First-principles data

α-cristobalite SiO2(101) with 4.9 single silanols per nm², C atom (in C4H11O3Si; bonded to 3 H and C; one of 2 alike) of the adsorbed product of the step O-Si(OEt)3* + H2O → O-Si(OH)(OEt)2* + EtOH (earlier: Si(OEt)4 binds at O-H and loses OEt as EtOH), coverage 0.61 per nm² by r2SCAN+rVV10 (remark: the product may have lower forms) => internuclear distance of the carbon-hydrogen bond 1.09 Å, r(C-C) 1.51 Å, perpendicular height above the outermost heavy atom of the adsorbate-free substrate 1.3 Å
bare Ru(0001), C atom (in C12H13Ru; bonded to H, 2 C and Ru; C-C 1.44 to 1.52 Å, C-Ru 2.19 Å) of reacted (benzene)(1,3-cyclohexadiene)ruthenium (split into C12H13Ru (on Ru) and H (on Ru)), coverage 0.99 per nm² by r2SCAN+rVV10 (remark: other products may be lower) => internuclear distance of the carbon-hydrogen bond 1.09 Å, perpendicular height above the outermost heavy atom of the adsorbate-free substrate 2.9 Å